Within r2SCAN ΔSCF on HSE06 geometries, a Ga atom (bonded to 4 N at 1.95 to 1.97 Å; 1.0 Å into the GaN from the interface at the Ga face (0001) of GaN) in a stack of Al0.5Ga0.5N coherently grown on (0001)-oriented GaN (remark: atoms' shifts narrowly missed their lab check; one small model of the interface; the alloy is an ordered stand-in) is found to have a core-level Ga 2p binding-energy shift (relative to the mean line inside the GaN) of 0.14 eV.
Within r2SCAN ΔSCF, the C–Si complex (C_O–Si_Ga) in β-Ga2O3 (C2/m) (charge -1, on the O site with 4 Ga at 1.87 to 2.07 Å and the Ga site with 4 O at 1.84 to 1.87 Å, atom: Ga with 1 C at 1.95 Å and 5 O at 1.97 to 2.24 Å, 2.0 Å from the defect) (remark: such values missed their lab check, which had only other elements) is found to have a core-level Ga 2p binding-energy shift (relative to the same site in the perfect crystal) of -1.17 eV, a core-level Ga 2p binding-energy shift (relative to the mean over Ga's sites in the perfect crystal) of -1.22 eV, an initial-state part of the Ga 2p shift (relative to the same site in the perfect crystal) of -0.90 eV and a final-state (screening) part of the Ga 2p shift (relative to the same site in the perfect crystal) of -0.27 eV.
Within r2SCAN ΔSCF, a Ga atom (neighbours O at 1.84, 1.88 and 1.89 Å; H at 1.64 Å; nearest metal Zn at 3.08 Å; 1.64 Å from the defect) at an O vacancy holding one H (charge +1; as H on metal; the missing O was bonded to 1 In, 1 Ga and 1 Zn; nearest metals Ga at 1.8 Å, Zn at 2.0 Å, In at 2.5 Å, Zn at 3.3 Å and In at 3.8 Å) in non-crystalline In–Ga–Zn oxide with [In]:[Ga]:[Zn] = 5:1:6 (remark: not checked against measurements; a learned potential made the glass; without the cell's charged background, about 0.2 eV higher per unit of positive charge) is found to have a core-level Ga 2p binding-energy shift (relative to its element's mean in the defect-free film) of 0.50 eV.
A Ga atom (neighbours O at 1.83, 1.86 and 1.88 Å; H at 1.57 Å; nearest metal Zn at 2.96 Å; 1.57 Å from the defect) at an O vacancy holding two H (charge +2; as one H on metal and a hydroxyl; the missing O was bonded to 2 Ga and 2 Zn; nearest metals Ga at 1.8 Å, Zn at 2.2 Å, Ga at 2.3 Å, Zn at 2.5 Å and Ga at 3.2 Å) in a-Ga-Zn-O (cation ratio Ga:Zn = 5:1) was studied in LAK ΔSCF on r2SCAN geometries (remark: not checked against measurements; a learned potential made the glass; without the cell's charged background, about 0.2 eV higher per unit of positive charge), where its core-level Ga 2p binding-energy shift (relative to its element's mean in the defect-free film) equals 0.02 eV.
A Ga atom (neighbours O at 1.83, 1.86, 1.89 and 1.91 Å; nearest metal Ga at 2.84 Å) in InGaZnO4 (amorphous, quench rate = 270 K/ps) (melt-quench model no. 7, without defects) was studied in HSE06 ΔSCF on r2SCAN geometries (remark: not checked against measurements; a learned potential made the glass), where its core-level Ga 2p binding-energy shift (relative to its element's mean in the defect-free film) equals 0.60 eV.
A Ga atom (neighbours O at 1.79, 1.86, 1.86 and 1.90 Å; nearest metal In at 3.11 Å) in non-crystalline In–Ga–Zn oxide with [In]:[Ga]:[Zn] = 1:2:1 (melt-quench model no. 1, without defects) was studied in LAK ΔSCF on r2SCAN geometries (remark: not checked against measurements; a learned potential made the glass), where its core-level Ga 2p binding-energy shift (relative to its element's mean in the defect-free film) equals 0.01 eV.
A Ga atom (neighbours O at 1.87, 1.90, 1.91 and 2.18 Å; H at 1.63 Å; nearest metal Zn at 2.98 Å; 1.63 Å from the defect) at an O vacancy holding one H (charge -1; as H on metal; the missing O was bonded to 3 In and 1 Ga; nearest metals Ga at 1.7 Å, In at 2.4 Å, In at 2.6 Å, In at 2.9 Å and In at 3.4 Å) in amorphous In-Ga-Zn oxide (In:Ga:Zn = 3:1:1) was studied in r2SCAN ΔSCF (remark: not checked against measurements; a learned potential made the glass; it may ionize in a larger cell; metals trap two of the electrons, and in HSE06 such forms are almost never as stable as charge +1; includes a lasting rearrangement of the glass; without the cell's charged background, about 0.2 eV higher per unit of positive charge), where its core-level Ga 2p binding-energy shift (relative to its element's mean in the defect-free film) equals -0.13 eV.
A Ga atom (with a share of the trapped electrons; neighbours O at 1.86, 1.87 and 1.88 Å; nearest metal Ga at 2.51 Å; 1.59 Å from the defect) at an O vacancy (charge 0; the missing O was bonded to 2 Ga and 2 Zn; nearest metals Ga at 1.4 Å, Ga at 1.6 Å, Zn at 2.3 Å, Zn at 2.8 Å and Zn at 2.9 Å) in a-Ga-Zn-O (cation ratio Ga:Zn = 1:1) was studied in HSE06 ΔSCF on r2SCAN geometries (remark: not checked against measurements; a learned potential made the glass), where its core-level Ga 2p binding-energy shift (relative to its element's mean in the defect-free film) equals -0.46 eV.
The nearest metal to an H on metal at interstitial H (charge -1) in non-crystalline In–Ga–Zn oxide with [In]:[Ga]:[Zn] = 3:1:2 was studied in HSE06 ΔSCF on r2SCAN geometries (remark: not checked against measurements; a learned potential made the glass; without the cell's charged background, about 0.2 eV higher per unit of positive charge; some sites aren't minima in HSE06; some sites include a lasting rearrangement of the glass; most sites probably have a lower form), where its core-level Ga 2p binding-energy shift (relative to its element's mean in the defect-free film, mean over 4 sites where that is Ga) equals -0.10 eV, its core-level Ga 2p binding-energy shift (relative to its element's mean in the defect-free film, lowest of 4 sites where that is Ga) equals -0.36 eV, its core-level Ga 2p binding-energy shift (relative to its element's mean in the defect-free film, highest of 4 sites where that is Ga) equals 0.21 eV, its core-level Zn 2p binding-energy shift (relative to its element's mean in the defect-free film, mean over 10 sites where that is Zn) equals 0.01 eV, its core-level Zn 2p binding-energy shift (relative to its element's mean in the defect-free film, lowest of 10 sites where that is Zn) equals -0.42 eV and its core-level Zn 2p binding-energy shift (relative to its element's mean in the defect-free film, highest of 10 sites where that is Zn) equals 0.55 eV.
Within HSE06 ΔSCF, a Ga atom (bonded to 1 H at 1.54 Å and 3 N at 1.97 to 1.98 Å; 0.9 Å into the Al0.25Ga0.75N from the interface at the Ga face (0001) of Al0.25Ga0.75N) in a stack of Al2O3/Al0.25Ga0.75N(0001) (remark: atoms' shifts narrowly missed their lab check; one small model of the interface; the glass has partly ordered) is found to have a core-level Ga 2p binding-energy shift (relative to the mean line inside the Al0.25Ga0.75N) of -0.21 eV.
Within HSE06 ΔSCF on r2SCAN geometries, a Ga atom (neighbours O at 1.89, 1.92, 2.01 and 2.08 Å; H at 1.53 Å; nearest metal Ga at 2.77 Å; 1.53 Å from the defect) at an O vacancy holding two H (charge 0; as two H on metals; the missing O was bonded to 3 Ga; nearest metals Ga at 2.0 Å, Ga at 2.0 Å, Ga at 2.5 Å, Ga at 3.2 Å and Ga at 3.6 Å) in a-In-Ga-O (cation ratio In:Ga = 1:5) (remark: not checked against measurements; a learned potential made the glass) is found to have a core-level Ga 2p binding-energy shift (relative to its element's mean in the defect-free film) of -0.68 eV.
A Ga atom (bonded to 5 O at 1.91 to 2.12 Å; 1.0 Å into the amorphous In3GaZn2O8 from the interface) in a stack of amorphous Al2O3 on amorphous In3GaZn2O8 was studied in r2SCAN ΔSCF on HSE06 geometries (remark: atoms' shifts narrowly missed their lab check; one small model of the interface), where its core-level Ga 2p binding-energy shift (relative to the mean line inside the amorphous In3GaZn2O8) equals 0.37 eV.
Within PBEsol ΔSCF on HSE06 geometries, a Ga atom (bonded to 4 O at 1.78 to 1.88 Å; 2.3 Å into the amorphous InGaZnO4 from the interface) in a stack of amorphous InGaZnO4 with an amorphous SiO2 overlayer (model #2) (remark: atoms' shifts narrowly missed their lab check; one small model of the interface) is found to have a core-level Ga 2p binding-energy shift (relative to the mean line inside the amorphous InGaZnO4) of -0.08 eV, an initial-state part of the Ga 2p shift (relative to the mean line inside the amorphous InGaZnO4) of -0.06 eV and a final-state (screening) part of the Ga 2p shift (relative to the mean line inside the amorphous InGaZnO4) of -0.02 eV.
Within r2SCAN ΔSCF, a Ga atom (neighbours O at 1.83, 1.85, 1.86 and 1.89 Å; nearest metal In at 3.21 Å) in amorphous In-Ga-Zn oxide (In:Ga:Zn = 10:1:1) (defect-free, quenched sample 3) (remark: not checked against measurements; a learned potential made the glass) is found to have a core-level Ga 2p binding-energy shift (relative to its element's mean in the defect-free film) of 0.08 eV.
Within HSE06 ΔSCF on r2SCAN geometries, a Ru interstitial (Ru_i) in α-GaN (charge +2, atom: Ga with 4 N at 1.82 to 2.09 Å and 1 Ru at 2.30 Å, 2.3 Å from the defect) (remark: such values missed their lab check, which had only other elements) is found to have a core-level Ga 2p binding-energy shift (relative to the perfect crystal) of 1.42 eV.
A Ga atom (with a share of the trapped electrons; neighbours O at 1.90, 1.92 and 1.92 Å; nearest metal Zn at 2.45 Å; 1.6 Å from the defect) at an O vacancy (charge 0; the missing O was bonded to 1 Ga and 2 Zn; nearest metals Zn at 1.6 Å, Ga at 1.6 Å, Zn at 2.2 Å, Zn at 2.6 Å and Ga at 3.3 Å) in amorphous In-Ga-Zn oxide (In:Ga:Zn = 1:3:6) was studied in LAK ΔSCF on r2SCAN geometries (remark: not checked against measurements; a learned potential made the glass), where its core-level Ga 2p binding-energy shift (relative to its element's mean in the defect-free film) equals -0.45 eV.
As on the Ga site (As_Ga) in cubic GaAs (charge +2, atom: Ga with 4 As at 2.43 to 2.51 Å, 4.1 Å from the defect) was studied in PBEsol ΔSCF on r2SCAN geometries (remark: such values missed their lab check, which had only other elements; one k-point can split like atoms by about 0.3 eV), where its core-level Ga 2p binding-energy shift (relative to the perfect crystal) equals 0.48 eV.
A Ga atom (with a share of the trapped electrons; neighbours O at 1.86, 1.89 and 1.90 Å; nearest metal In at 2.59 Å; 2.46 Å from the defect) at interstitial H (charge -1; as a hydroxyl; nearest metals Ga at 2.5 Å, In at 2.6 Å, In at 2.9 Å, Ga at 3.0 Å and In at 3.1 Å) in a-In-Ga-O (cation ratio In:Ga = 3:1) was studied in LAK ΔSCF on r2SCAN geometries (remark: not checked against measurements; a learned potential made the glass; metals trap two of the electrons, and in HSE06 such forms are almost never as stable as charge +1; without the cell's charged background, about 0.2 eV higher per unit of positive charge), where its core-level Ga 2p binding-energy shift (relative to its element's mean in the defect-free film) equals -0.23 eV.
A Ga atom (neighbours O at 1.78, 1.83, 1.88 and 2.04 Å; nearest metal Ga at 2.85 Å; 3.0 Å from the defect) at an O vacancy (charge +2; the missing O was bonded to 1 In and 2 Ga; nearest metals Ga at 2.2 Å, In at 2.6 Å, Ga at 3.0 Å, Zn at 3.4 Å and In at 3.5 Å) in amorphous In-Ga-Zn oxide (In:Ga:Zn = 1:3:2) was studied in HSE06 ΔSCF on r2SCAN geometries (remark: not checked against measurements; a learned potential made the glass; includes a lasting rearrangement of the glass; without the cell's charged background, about 0.2 eV higher per unit of positive charge), where its core-level Ga 2p binding-energy shift (relative to its element's mean in the defect-free film) equals 0.69 eV.
A Ga atom (bonded to 4 O at 1.85 to 2.00 Å; 1.8 Å from the defect's centre; 0.8 Å into the amorphous Al2O3 from the interface) at an O vacancy with added 2 H (charge +4; 0.7 Å into the amorphous InGa3Zn2O8 from the interface) in a stack of a-Al2O3 on a-InGa3Zn2O8 was studied in PBEsol ΔSCF on HSE06 geometries (remark: atoms' shifts narrowly missed their lab check; one small model of the interface; includes a wider rearrangement of the stack; the passivant doesn't stay bonded at the defect; includes this model's interface dipole), where its core-level Ga 2p binding-energy shift (relative to the mean line inside the amorphous InGa3Zn2O8 without the defect) equals 1.48 eV, its initial-state part of the Ga 2p shift (relative to the mean line inside the amorphous InGa3Zn2O8 without the defect) equals 1.39 eV and its final-state (screening) part of the Ga 2p shift (relative to the mean line inside the amorphous InGa3Zn2O8 without the defect) equals 0.09 eV.
A Ga atom (with a share of the trapped electrons; neighbours O at 1.93, 1.99, 2.01 and 2.08 Å; nearest metal Zn at 2.39 Å; 2.26 Å from the defect) at an O vacancy holding one H (charge -1; as H on metal; the missing O was bonded to 1 Ga and 3 Zn; nearest metals Zn at 1.4 Å, Zn at 1.9 Å, Zn at 2.0 Å, Ga at 2.3 Å and Zn at 3.3 Å) in amorphous Ga-Zn oxide (Ga:Zn = 1:5) was studied in r2SCAN ΔSCF (remark: not checked against measurements; a learned potential made the glass; it may ionize in a larger cell; metals trap two of the electrons, and in HSE06 such forms are almost never as stable as charge +1; without the cell's charged background, about 0.2 eV higher per unit of positive charge), where its core-level Ga 2p binding-energy shift (relative to its element's mean in the defect-free film) equals -0.85 eV.
A vacancy of P in zinc-blende GaP (F-43m) (charge +1, atom: Ga with 3 P at 2.38 to 2.44 Å, 2.1 Å from the defect) was studied in HSE06 ΔSCF on r2SCAN geometries (remark: such values missed their lab check, which had only other elements), where its core-level Ga 2p binding-energy shift (relative to the perfect crystal) equals 0.12 eV.
Within HSE06 ΔSCF on r2SCAN geometries, a Ga atom (neighbours O at 1.82, 1.83 and 1.90 Å; H at 1.62 Å; nearest metal Ga at 3.15 Å; 1.62 Å from the defect) at an O vacancy holding one H (charge +1; as H on metal; the missing O was bonded to 1 In and 2 Ga; nearest metals Ga at 1.7 Å, In at 2.2 Å, Ga at 2.8 Å, In at 3.4 Å and Ga at 3.6 Å) in a-In-Ga-O (cation ratio In:Ga = 1:1) (remark: not checked against measurements; a learned potential made the glass; includes a lasting rearrangement of the glass; without the cell's charged background, about 0.2 eV higher per unit of positive charge) is found to have a core-level Ga 2p binding-energy shift (relative to its element's mean in the defect-free film) of 0.15 eV.
A Ga atom (bonded to 4 O at 1.83 to 1.88 Å; 3.0 Å into the amorphous InGaZn4O7 from the interface) in a stack of amorphous Al2O3 on amorphous InGaZn4O7 was studied in HSE06 ΔSCF (remark: atoms' shifts narrowly missed their lab check; one small model of the interface), where its core-level Ga 2p binding-energy shift (relative to the mean line inside the amorphous InGaZn4O7) equals 0.15 eV.